{"formula": "cubic Ba2ZrFeO6", "sg": "No. 225", "case": "La_Ba defect, 1 in 6", "xc": "r2SCAN meta-GGA", "density of states N(E) averaged over approximately EF ± 0.4 eV [states/eV per atom]": 0.162, "electron spin polarization in an energy window around EF [%]": 91.32, "net spin magnetisation per cell [μB]": 13, "maximum spin magnetic moment on a single atom [μB]": 3.664}